Computed values

Task: estimate the ωB97M-V//ωB97X-D3(BJ) result for the gas-phase ion-pair formation e⁻ + ZnEt(NEt2) → ZnEt⁻ + NEt2⁺ (rearranged) + e⁻ (remark: not checked against measurements).
Answer: thermochemical threshold Eth(0 K) 7.32 eV

Q: What does ωB97M-V//ωB97X-D3(BJ) give for the gas-phase ion-pair formation e⁻ + Nb(NMe2)2 → Nb(NMe2)⁺ + NMe2⁻ + e⁻ (remark: not checked against measurements)?
A: The thermochemical threshold Eth(0 K) is 9.01 eV.

Q: What does ωB97M-V//ωB97X-D3(BJ) give for the gas-phase dissociative electron attachment e⁻ + n-Si4H10 → SiH3SiH2SiH2SiH2 + H⁻ (parent molecule: tetrasilane) (remark: not checked against measurements)?
A: The thermochemical threshold Eth(0 K) is 3.01 eV.

Task: estimate the PBE0-D3(BJ)//ωB97X-D3(BJ) result for the gas-phase ion-pair formation e⁻ + HfCp2H → HfCp2⁺ + H⁻ + e⁻ (remark: not checked against measurements).
Answer: thermochemical threshold Eth(0 K) 7.95 eV

Q: What does CCSD(T)//ωB97X-D3(BJ) give for the reaction Si2F6(g) + e⁻ → SiF3⁺(g) + SiF3⁻(g) + e⁻ (parent molecule: hexafluorodisilane) (remark: not checked against measurements)?
A: The thermochemical threshold Eth(0 K) is 10.41 eV.

Q: What does ωB97M-V//ωB97X-D3(BJ) give for the gas-phase dissociative ionization e⁻ + Ru(dmbd)(CO)2 → Ru(dmbd)(CO)⁺ + CO + 2 e⁻ (dmbd: 2,3-dimethylbutadiene) (remark: not checked against measurements; far from the other functionals)?
A: The thermochemical threshold Eth(0 K) is 8.37 eV.

Q: What does B2GP-PLYP-D3(BJ)//ωB97X-D3(BJ) give for the gas-phase dissociative ionization e⁻ + SeMe(SH) → Se(SH) + CH3⁺ + 2 e⁻ (remark: not checked against measurements)?
A: The thermochemical threshold Eth(0 K) is 12.08 eV.

Q: What does PBE0-D3(BJ)//ωB97X-D3(BJ) give for the H⁻ + CrO2H⁺ (rearranged) ion-pair channel of gas-phase CrO2H2 under electron impact (remark: not checked against measurements; the double hybrid and the other functionals disagree)?
A: The thermochemical threshold Eth(0 K) is 8.51 eV.

Task: estimate the r2SCAN-D4//ωB97X-D3(BJ) result for the gas-phase dissociative ionization e⁻ + Si(CH2SiMe3)Cl3 → Si(CH2SiMe3)Cl2⁺ + Cl + 2 e⁻ (remark: not checked against measurements).
Answer: thermochemical threshold Eth(0 K) 11.41 eV

Q: What does PBE0-D3(BJ)//ωB97X-D3(BJ) give for the gas-phase dissociative electron attachment e⁻ + NiCpF → NiCp + F⁻ (remark: not checked against measurements)?
A: The thermochemical threshold Eth(0 K) is 1.94 eV.

Task: estimate the ωB97M-V//ωB97X-D3(BJ) result for the gas-phase ion-pair formation e⁻ + AsOBr3 → AsOBr2⁺ (rearranged) + Br⁻ + e⁻ (remark: not checked against measurements).
Answer: thermochemical threshold Eth(0 K) 7.76 eV

Q: What does CCSD(T)//ωB97X-D3(BJ) give for the gas-phase dissociative electron attachment e⁻ + SiMe3(nPr) → SiMe3 + nPr⁻ (remark: not checked against measurements)?
A: The thermochemical threshold Eth(0 K) is 3.84 eV.